Simulation summary

[r2SCAN meta-GGA] Sr4CaO5 in I4/m: lattice constant a = 8.061 Å, lattice constant c = 5.111 Å, density = 4.706 g/cm³, mean distance to the nearest neighbour = 2.498 Å